First-principles data

chlorine-terminated silicon (111) with one chlorine atom on each outermost silicon atom, Xe atom (no bond to the surface) of reacted XeF2 (split into Xe (with no bond to the surface) and 2 × F (on Si)), at a coverage of 0.87/nm² / r2SCAN+rVV10 (remark: other products may be lower) / height above the adsorbate-free surface's top heavy atom: 3.3 Å
clean, distorted cubic TaN(100) surface, F atom (bonded to W, and to Ta of the surface; F-W 2.02 Å, F-surface Ta 2.33 Å) of intact adsorbed WF6, at a coverage of 0.65/nm² / r2SCAN+rVV10 (remark: the thin slab distorts; the surface is metastable, as it has a lower form; a lower magnetic state wasn't used; a bond of the surface opens) / height above the adsorbate-free surface's top heavy atom: 2.0 Å